the gas-phase dissociative ionization e⁻ + MgCp(OSiMe3) → Mg(OSiMe3) + Cp⁺ + 2 e⁻
functional: PBE0-D3(BJ)//ωB97X-D3(BJ)
remark: not checked against measurements
0 K thermochemical threshold energy: 11.67 eV

the gas-phase dissociative electron attachment e⁻ + NbCl4(NEtMe) → NbCl3(NEtMe)⁻ + Cl
functional: ωB97M-V//ωB97X-D3(BJ)
remark: not checked against measurements
0 K thermochemical threshold energy: 1.17 eV

the gas-phase dissociative ionization e⁻ + Sb(NMe2)3 → Sb(NMe2)2 + NMe2⁺ (rearranged) + 2 e⁻
functional: r2SCAN-D4//ωB97X-D3(BJ)
remark: not checked against measurements
0 K thermochemical threshold energy: 8.06 eV

gas-phase ion-pair formation e⁻ + ZnMe(SiCl3) → ZnMe⁺ + SiCl3⁻ + e⁻
functional: CCSD(T)//ωB97X-D3(BJ)
remark: not checked against measurements
0 K thermochemical threshold energy: 7.51 eV

gas-phase ion-pair formation e⁻ + WCl5(NEt2) → WCl4(NEt2)⁺ + Cl⁻ + e⁻
functional: r2SCAN-D4//ωB97X-D3(BJ)
remark: not checked against measurements
0 K thermochemical threshold energy: 6.25 eV

gas-phase dissociative electron attachment e⁻ + SiMe3(hfac) → SiMe2(hfac) + CH3⁻, hfac: hexafluoroacetylacetonato
functional: B2GP-PLYP-D3(BJ)//ωB97X-D3(BJ)
remark: not checked against measurements
0 K thermochemical threshold energy: 1.57 eV

gas-phase dissociative electron attachment e⁻ + WO2(OMe)2 → WO(OMe)2⁻ + O
functional: CCSD(T)//ωB97X-D3(BJ)
remark: not checked against measurements
0 K thermochemical threshold energy: 6.39 eV

gas-phase ion-pair formation e⁻ + Si(OMe)3(dmae) → Si(OMe)2(dmae)⁺ + OCH3⁻ + e⁻, dmae: 2-dimethylaminoethoxo
functional: B2GP-PLYP-D3(BJ)//ωB97X-D3(BJ)
remark: not checked against measurements
0 K thermochemical threshold energy: 7.41 eV

gas-phase dissociative ionization e⁻ + NiF(iPr-amd) → NiF + iPr-amd⁺ (rearranged) + 2 e⁻, iPr-amd: N,N'-diisopropylacetamidinato
functional: r2SCAN-D4//ωB97X-D3(BJ)
remark: not checked against measurements; an electronic state is unsure
0 K thermochemical threshold energy: 9.81 eV

the gas-phase dissociative electron attachment e⁻ + Pd(MeCp)(allyl) → Pd(MeCp) + allyl⁻
functional: r2SCAN-D4//ωB97X-D3(BJ)
remark: not checked against measurements
0 K thermochemical threshold energy: 2.77 eV

WCl4(thf)⁺ + Cl dissociative-ionization channel of gas-phase WCl5(thf) (one electron in, 2 electrons out), thf: tetrahydrofuran
functional: r2SCAN-D4//ωB97X-D3(BJ)
remark: not checked against measurements
0 K thermochemical threshold energy: 10.04 eV

gas-phase dissociative electron attachment e⁻ + Hf(OMe)4(SMe2) → Hf(OMe)3(SMe2)⁻ (as loosely held pieces) + OCH3
functional: ωB97M-V//ωB97X-D3(BJ)
remark: not checked against measurements
0 K thermochemical threshold energy: 4.86 eV

the gas-phase dissociative electron attachment e⁻ + InCl(NEt2) → In(NEt2) + Cl⁻
functional: CCSD(T)//ωB97X-D3(BJ)
remark: not checked against measurements
0 K thermochemical threshold energy: -1.21 eV

gas-phase ion-pair formation e⁻ + PtMe2(PMe3) → PtMe(PMe3)⁺ + CH3⁻ + e⁻
functional: PBE0-D3(BJ)//ωB97X-D3(BJ)
remark: not checked against measurements
0 K thermochemical threshold energy: 8.38 eV

gas-phase dissociative electron attachment e⁻ + Si(OMe)3(dmp) → Si(OMe)2(dmp)⁻ (rearranged) + OCH3, dmp: 3-dimethylaminopropyl
functional: B2GP-PLYP-D3(BJ)//ωB97X-D3(BJ)
remark: not checked against measurements
0 K thermochemical threshold energy: 4.13 eV

gas-phase dissociative ionization e⁻ + LaCl2(OSiMe3) → LaCl2 + OSiMe3⁺ (rearranged) + 2 e⁻
functional: ωB97M-V//ωB97X-D3(BJ)
remark: not checked against measurements
0 K thermochemical threshold energy: 11.77 eV